{"compound": "Mn substituting for Ru at the Σ3 (111)[11̄0] symmetric tilt grain boundary in CsCl-type RuAl", "system": "solute coverage 1.62 atoms/nm²", "method": "GGA-PBEsol", "moment on the Mn solute atom [μB]": 2.30}
{"compound": "Mn at the Σ27 (115)[1-10] symmetric tilt grain boundary in fcc Cu", "system": "substitutional at Cu site, 3.01 solute atoms/nm²", "method": "GGA-PBEsol", "remark": "may depend on the cell's size", "moment on the Mn solute atom [μB]": 3.48}